1. (101)-oriented alpha-cristobalite SiO₂ with 4.9 Q3 Si-OH surface sites per nm², band of the bend of OH bonded to Si (the lower in wavenumber of 2 such; one mode per cell) at the reacting site after the step O-H* + SiMe3(NEt2) → O-SiMe2(NEt2)* + CH4, 1.6 nm² supercell: PBEsol (remark: such values missed their lab check in r2SCAN+rVV10; the product may have lower forms) band position (harmonic approximation) 1056 cm^-1